We ran r2SCAN+rVV10 on a C atom (in a molecule with no bond to the surface; bonded to 3 H and C; one of 2 alike) of intact adsorbed HNEt2 on α-cristobalite SiO2(101) with 4.9 single silanols per nm² (coverage 0.61 per nm²) (remark: at best metastable, as a reacted form is lower) and found that its d_C-H is 1.09 angstrom, its C–C bond length is 1.51 angstrom and its Δz above the uppermost heavy atom of the adsorbate-free surface is 2.0 angstrom.